zinc-blende ZnS(110), with one H2S for each top Zn, a third of them split into SH and H, surface S atom (bonded to 3 Zn; accepting an H bond from O; 2.0 Å below the adsorbate-free surface's top heavy atom) beside reacted atomic O (turned into OH (with H from the slab, on S)), coverage 0.82 per nm² by r2SCAN+rVV10 (remark: the surface is metastable, as it has a lower form; other products may be lower) → shortest bond length S-Zn 2.30 Å, longest bond length S-Zn 2.33 Å, hydrogen-bond length from H to its acceptor (accepted from O) 1.98 Å